Computed values

| Crystal | Space group | Case | Functional | Remark | Result |
|---|---|---|---|---|---|
| amorphous In-Ga-Zn oxide (In:Ga:Zn = 2:3:1) | - | Zn atom (bonded to 4 O; 3.97 Å from the defect) at an O vacancy holding one H (charge -1; as H on metal; the missing O was bonded to 1 In, 2 Ga and 1 Zn; nearest metals Zn at 1.6 Å, Ga at 2.0 Å, Ga at 2.1 Å, In at 2.5 Å and Ga at 2.9 Å) | LAK on r2SCAN geometries | such values missed their lab check; a learned potential made the glass; it may ionize in a larger cell; metals trap two of the electrons, and in HSE06 such forms are almost never as stable as charge +1 | ⁶⁷Zn quadrupole coupling constant (C_Q) 26.0 MHz |
| gaseous Rh(Me-amd)(cod) | - | name: (1,5-cyclooctadiene)(N,N'-dimethylacetamidinato)rhodium | binary-encounter-Bethe (BEB) theory on G0W0 levels//ωB97X-D3(BJ) | not checked against measurements | peak total electron-impact ionisation cross-section 47.0 Å²; electron energy at the peak of the ionisation cross section 72 eV |
| interstitial-type O defect near the boundary of non-crystalline Al2O3 on non-crystalline In3GaZn2O8 | - | interface 2, 2.9 Å into a-Al2O3, bonds to 2 Al + 1 In (q = +2) and to 2 Al + 1 Zn (q = -2) | HISS | one site in one model; includes a wider rearrangement of the stack; the defect moves or rebonds away from this site; its depth differs with its charge; the same calculation in HSE06 missed its lab check | thermodynamic charge-state transition energy (+2/+1) measured from the valence band top of amorphous In3GaZn2O8 1.07 eV |
| individual Nb atom on the (211) surface of W | - | - | r2SCAN+rVV10 | this method missed its lab check on barriers; the program warned about an electronic state; the slab's magnetism may be an artefact | lowest hopping diffusion barrier 0.669 eV; Ed (hopping, second easiest direction) 2.964 eV; exchange diffusion barrier with a surface atom 2.102 eV |
| InAl3As4 | P-43m | Fe on In's site, an ordered alloy | hybrid DFT (HSE06) | this method missed its lab check on levels | photoluminescence linewidth at 300 K for recombination of a conduction-band electron with the defect in charge state 0 0.21 eV |
| MgF2(110) surface | - | reaction Mg* + 2 F* + iPrOH(g) → Mg vacancy + MgF(OiPr)(g) + HF(g) at a top Mg atom (originally bonded to 5 F), periodic surface cell, 1.58 nm² in area | r2SCAN+rVV10 | this method missed its lab check on which materials etch | ΔE_rxn per atom removed (overall reaction) 6.86 eV |
| bare α-Al2O3(0001) | - | surface O atom (bonded to 3 Al, and to N of the adsorbate; 0.2 Å below the adsorbate-free surface's top heavy atom) beside intact adsorbed NH, coverage 0.73 per nm² | r2SCAN on r2SCAN+rVV10 geometries | - | Bader atomic charge q(O) in the electronic ground state -1.20 e; atoms-in-molecules (AIM) charge on O with the core vacancy present and its charge counted -0.72 e |
| bixbyite In2O3 | Ia-3 | interstitial F next to interstitial H, net spin 1 μB at charge +1 and 0 μB at charge 0 | DD-r2SCAN | such barriers missed their lab check, and real ones can be far lower | classical e⁻ capture barrier (CCD curve crossing, q_initial = +1) 0.44 eV |
| (100)-oriented Si0.5Ge0.5 (2×1 surface reconstruction, termination of 1 H/dimer atom) | - | recoil ejection of Si from the surface, kick along the outward normal to the Si atom, which has 3 Si-Ge and 1 Si-Si bonds to the surface and lies 2.69 Å below the highest atom, 1.22 nm² cell at 0 K, one trajectory after a recoil of 11.6 eV | r2SCAN molecular dynamics | - | maximum restoring force F_max on Si 5.18 eV/Å; upward displacement of the Si atom at maximum force 0.72 Å; off-normal flight angle at the point of Si escape 43 degrees; lateral kinetic energy of the Si atom as it clears the surface 0.32 eV; slab kinetic energy as the Si atom clears the surface 0.93 eV; Δr_max of the slab atoms as the ejected Si comes clear 1.88 Å |
| titanium silicide (TiSi2) | Cmcm, orthorhombic | tin diffusion via vacancies, Si-site substitution plus Si vacancy, a < c < b cell convention | DFT (r2SCAN) | this method missed its lab check | activation energy of diffusion at a fixed vacancy concentration 0.62 eV |
| Ga-on-Al substitution close to the Al2O3/GaN(0001) heterointerface | - | depth 2.2 Å in a-Al2O3 from interface 1 with the Ga face (0001) of GaN, site with 5 O neighbours | TASK | one site in one model; shallow levels aren't counted; includes a wider rearrangement of the stack | charge state stable throughout the band gap of GaN 0.00 e |
| amorphous Ga-Zn mixed oxide with a molar Ga-to-Zn ratio of 1:2 | - | O atom (bonded to 2 Ga and 1 Zn; 3.20 Å from the defect) at an O vacancy with one H 2.8 Å away (charge -1; as H on metal; the missing O was bonded to 3 Ga; the metals nearest to the vacant site are Ga at 1.5 Å, Ga at 1.6 Å, Ga at 2.5 Å, Zn at 3.3 Å and Zn at 3.7 Å) | DFT (r2SCAN) | such values missed their lab check; a learned potential made the glass; metals trap two of the electrons, and in HSE06 such forms are almost never as stable as charge +1 | electric quadrupole coupling constant C_Q of the O-17 nucleus 5.83 MHz; asymmetry parameter η of the electric field gradient tensor 0.56 |
| HBr-dosed m-HfO2(-111), initially clean, at an uptake of 5.3 HBr nm⁻² | - | reaction HBr(g) → HBr(surface, split or whole), periodic surface cell, 1.31 nm² in area | HSE06//r2SCAN+rVV10 | not checked against measurements; a rebuilt layer, which a real surface needn't reach | mean energy of reaction for raising the coverage from 3.1 per nm² to this value -0.94 eV |
| aluminum nitride (AlN) | P63mc, hexagonal | ordered alloy with B on 1 of 4 Al sites, wurtzite structure, neutral Al3BN4 cell of symmetry Cm, B fills whole (0001) planes, in tension along [0001], other stresses relaxed | DFT (r2SCAN) | the cell distorts with no load, and only one orientation of that was followed; B has broken a bond, so the cell is no longer wurtzite | d(Al–N) of the most stretched bond at tensile strain ε = 0% 1.872 Å; d(Al–N) of the most stretched bond at tensile strain ε = 1% 1.881 Å; d(Al–N) of the most stretched bond at tensile strain ε = 2.5% 1.897 Å; d(Al–N) of the most stretched bond at tensile strain ε = 5% 1.930 Å; d(Al–N) of the most stretched bond at tensile strain ε = 7.5% 1.971 Å; d(Al–N) of the most stretched bond at tensile strain ε = 10% 2.020 Å |
| amorphous Y2Si2O7 | - | reaction Si-O + HF → Si-F + H-O of one molecule with one Si-O bond, at one 1.64 Å bond picked as typical, with the attacked Si bonded to 4 O, and the leaving O to 2 Si at an angle of 134° to the bond | r2SCAN on r2SCAN+rVV10 geometries | barely checked against measurements; a learned potential made the glass; other bonds change too; probably about 0.2 eV too low, to judge by coupled cluster on molecules; the search is unsure in glasses with a metal; leaves out any barrier to the bond's final parting | transition-state energy relative to the gas-phase molecule and pristine glass 1.22 eV |
| Si44O66 model of amorphous SiOₓ with x = 1.5 | - | reaction Si-O + H2 → Si-H + H-O of one molecule with one Si-O bond, for one representative 1.6 Å Si–O bond, attacked Si coordinated by 4 O, leaving O by 2 Si, Si–O–Si angle 156° | rev-vdW-DF2 on r2SCAN+rVV10 geometries | barely checked against measurements; the glass is a bond-switching model; probably about 0.2 eV too low, to judge by coupled cluster on molecules; the attacked bond doesn't fully break; a higher saddle may lie on the way | transition-state energy relative to the gas-phase molecule and pristine glass 2.45 eV; ΔE‡ relative to the molecule's lowest minimum beside the bond 2.19 eV |
| amorphous In-Zn mixed oxide with a molar In-to-Zn ratio of 1:2 | - | O atom (bonded to 2 In and 2 Zn; 2.48 Å from the defect) at an O vacancy holding two H (charge +2; as one H on metal and a hydroxyl; the missing O was bonded to 2 In and 2 Zn; nearest metals In at 2.1 Å, Zn at 2.1 Å, Zn at 2.4 Å, In at 2.8 Å and Zn at 3.0 Å) | DFT (r2SCAN) | such values missed their lab check; a learned potential made the glass | electric quadrupole coupling constant C_Q of the O-17 nucleus 1.60 MHz; asymmetry parameter η of the electric field gradient tensor 0.73 |
| bare Ni(111) | - | ordered monolayer of the sulfonic acid C12H26O3S (R-SO3H → RSO3* + ½ H2, R = dodecyl), 3.85 molecules per nm², 1 per cell | r2SCAN+rVV10 on rev-vdW-DF2 geometries | this kind of calculation missed its lab check; such changes were mostly too negative | work function shift ΔΦ on coating -0.29 eV |
| Be/Ge co-substituted GaN in the layered hexagonal phase, kept flat, with cation-site fractions of 16.7% and 16.7%, respectively | - | zero external stress, random alloy modelled by one Ga32Be8Ge8N48 SQS | HSE06 on r2SCAN+rVV10 geometries | not checked against measurements | ΔE relative to wurtzite 466.7 meV per formula unit |
| adsorbed TaI5 on Al-terminated Al3Ta(110) carrying 5.7 pre-adsorbed I per nm² | - | slab area 1.4 × 10⁻¹⁴ cm² per cell | optB88-vdW//rev-vdW-DF2 | the same calculation in rev-vdW-DF2 missed its lab check on clean surfaces; an adsorbed state may be short-lived; it binds differently on the clean surface | coverage-induced change in adsorption energy from the clean surface (positive if weaker) 1.77 eV |
| tetragonal P42/nmc HfO2 with La and V substituting 3.12% and 3.12% of the cations, respectively | - | zero external stress, random alloy modelled by one Hf30LaVO64 SQS | r2SCAN+rVV10 | the tetragonal cell is distorted, and is tetragonal only on average | Born effective charge Z* of La (average) 4.26 e; Born effective charge Z* of Hf (average) 5.26 e; Born effective charge Z* of V (average) 4.74 e; Born effective charge Z* of O (average) -2.61 e |
| C substituting for O, with H added, near the a-HfO2/a-InGaZn4O7 interface | - | depth in a-InGaZn4O7 = 6.2 Å, relative to interface 1 | HISS | one site in one model; includes a wider rearrangement of the stack; an unsure charge correction; not checked against measurements | E_bind of H (isolated-atom reference, positive = stable against loss of the atom), same charge +5 with and without the atom 3.68 eV; E_bind of H (isolated-atom reference, positive = stable against loss of the atom), same charge +4 with and without the atom 0.59 eV; Eb(H) at EF = EV of a-InGaZn4O7 (vs. free H atom, Eb > 0 means bound) 5.73 eV; energy released on binding a free H atom, with the Fermi level at mid-gap of amorphous InGaZn4O7 4.03 eV; hydrogen binding energy (positive when bound, relative to the free atom) for EF at the bottom of the conduction band of amorphous InGaZn4O7 2.33 eV |
| a-Al2O3 between two Mo(110) contacts (6.2 extra O/nm²) | - | O atom (bonded to 2 Al at 1.72 to 1.88 Å and 1 Y at 2.17 Å; bonded to the added Y; 3.4 Å into the amorphous Al2O3 from the electrode's outer plane) at Y on Al's site (2.4 Å into the amorphous Al2O3 from the electrode's outer plane) in a stack | PBEsol ΔSCF on r2SCAN geometries | atoms' shifts narrowly missed their lab check; one small model of the interface; the stack has a lower, rebuilt form; the oxide's binding energies are probably too high | O 1s core-electron binding energy (CEBE) from the Fermi level, with one-line calibration to experiment 531.00 eV |
| gaseous SeH(hmds) | - | name: (bis(trimethylsilyl)amido)hydridoselenium | ωB97M-V//ωB97X-D3(BJ) | not checked against measurements | IP_vert 8.61 eV; adiabatic ionization energy 7.36 eV; electron affinity (adiabatic) 0.81 eV |
| clean Cu(110) single-crystal surface | - | ordered monolayer of the thiol C6H6S (R-SH → RS* + ½ H2, R = phenyl), 2-molecule cell, 4.46 molecules/nm² | rev-vdW-DF2 | this kind of calculation missed its lab check; without the metal adatoms that real thiolates bind | monolayer height, measured from the uncoated surface's highest atom to the molecules' highest atom with H omitted 5.7 Å |
| GaP (F-43m) with Sc replacing 3.12% of the Ga atoms (7.7×10²⁰ cm⁻³) | - | periodically doped with neutral impurities, r2SCAN cell parameters from before doping, excluding SOC | HSE06 on r2SCAN geometries | this method missed its lab check | calculated doping-induced change in the separation of the host-like conduction and valence band edges -0.027 eV |
| rutile GeO2 | P42/mnm | Zn on Ge's site, net spin 3 μB at charge +1 and 2 μB at charge 0 | HISS | such values missed their lab check | classical (Franck-Condon) emission energy for radiative electron capture at charge +1 3.90 eV; E_opt (vertical), hole photoionization to the valence band from charge +1 1.14 eV |
| gallium phosphide (GaP) | - | sulfur–sulfur complex (S_P–S_P), charge +1, spin 1/2, about C2v symmetry, nucleus: P with 4 Ga at 2.32 to 2.36 Å, 6.0 Å from the atom with the most spin, mean of 2 alike | r2SCAN on HSE06 geometries | this charge is never the stable one | N↑ − N↓ in the atom's Voronoi cell 0.017 electrons |
| OH-terminated α-cristobalite SiO2(101) bearing 4.9 single Si–OH groups per square nanometer | - | Ge atom (in C6H18Cl2GeSbSi2; bonded to 2 Cl and Sb, and to O of the surface) of the adsorbed product of the step O-GeCl3* + Sb(SiMe3)3 → O-GeCl2(Sb(SiMe3)2)* + SiMe3Cl (earlier: GeCl4 binds at O-H and loses Cl as HCl), 0.61 nm⁻² coverage | r2SCAN on r2SCAN+rVV10 geometries | the product may have lower forms | Bader atomic charge q(Ge) in the electronic ground state 1.40 e |
| amorphous Ga-Zn oxide (Ga:Zn = 2:1) | - | Ga atom (bonded to 5 O at 1.84 to 2.34 Å), defect-free, quenched sample 5 | HSE06 on r2SCAN geometries | such values missed their lab check; a learned potential made the glass | C_Q(⁷¹Ga) 26.8 MHz |
| thermally driven ALD of molybdenum on Mo(111) with [MoCp(η3-C3H5)(CO)2] in the first half-cycle and H2O in the second | - | doses: 10 Pa for 2 s then 100 Pa for 10 s, with 5 s purges | a mean-field microkinetic model on r2SCAN+rVV10//rev-vdW-DF2 (worse than guessing on published processes) | this model missed its lab check; the precursor already loosens a ligand as it lands; the model has no sink for the precursor's carbon, so any that stays limits growth; saturation is unsure, as dense layers rebuild the surface; self-limited growth | net number of Mo atoms deposited per unit area per cycle at 400 °C 2.7 atoms/nm² |
| Si(100)-(2×1), with one F on each dimer atom | - | surface F atom (bonded to Si, and to Ta of the adsorbate; 0.2 Å above the adsorbate-free surface's top heavy atom) beside intact adsorbed Ta(NMe2)5, coverage 0.85 per nm² | r2SCAN ΔSCF on r2SCAN+rVV10 geometries | its lab check passed, but had no case like this; at best metastable, as a reacted form is lower | F 1s BE (vs. E_vac of the adsorbate-free surface, one-point calibration to experiment) 690.70 eV |